| Compound | Symmetry | measured | Functional | Remark | Result |
|---|---|---|---|---|---|
| SbSI | Pnma, No. 62 | SbSI (phase not stated): formation enthalpy = -25.4 kcal/mol (vapour pressure measurement) | PBE+D3(BJ) | - | formation energy -0.54 eV atom⁻¹ |
| TiZrSnSiO8 | P-1 | - | optB88-vdW | doubtful | average electron effective mass 1.96 m₀ |